With r²SCAN+U, we obtain for Na3Cu2IrO6 in C2/m a magnitude of the Cu spin magnetic moment with spin-orbit coupling of 0.68 Bohr magnetons and a magnitude of the Ir spin magnetic moment with spin-orbit coupling of 0.72 Bohr magnetons.
With r²SCAN+U, we obtain for Ag2FeNpO6 in C2/m a magnitude of the Fe spin magnetic moment with spin-orbit coupling of 3.96 Bohr magnetons.
With r2SCAN meta-GGA, we obtain for BeAm2Si2O7 in P-421m a magnitude of the Am spin magnetic moment with spin-orbit coupling of 6.02 Bohr magnetons and a total spin moment M_spin with spin–orbit coupling (SOC) of 13.73 μB per formula unit.
With r2SCAN meta-GGA, we obtain for RuCdTeO6 in P-31c, #163 a magnitude of the Ru spin magnetic moment with spin-orbit coupling of 1.13 Bohr magnetons.
With r²SCAN+rVV10, we obtain for cesium lithium plutonium chloride (Cs3LiPu2Cl9) in P-3m1, #164 a magnitude of the Pu spin magnetic moment with spin-orbit coupling of 4.87 Bohr magnetons and a total spin moment M_spin with spin–orbit coupling (SOC) of 10.72 μB per formula unit.
With r2SCAN meta-GGA, we obtain for sodium manganese uranium sulfide (Na3Mn2US6) in C2/m, #12 a magnitude of the Mn spin magnetic moment with spin-orbit coupling of 4.35 Bohr magnetons, a magnitude of the U spin magnetic moment with spin-orbit coupling of 1.09 Bohr magnetons and a total spin moment M_spin with spin–orbit coupling (SOC) of 0.93 μB per formula unit.
With r2SCAN meta-GGA, we obtain for the Ti-Fe-Pt compound Ti4Fe3Pt in P4/mmm, #123 a magnitude of the Ti spin magnetic moment with spin-orbit coupling of 0.66 Bohr magnetons and a total spin moment M_spin with spin–orbit coupling (SOC) of 1.83 μB per formula unit.
Calculations on PuBrF2 in Cmcm with r²SCAN+U yield a magnitude of the Pu spin magnetic moment with spin-orbit coupling of 4.36 Bohr magnetons and a total spin moment M_spin with spin–orbit coupling (SOC) of 4.87 μB per formula unit.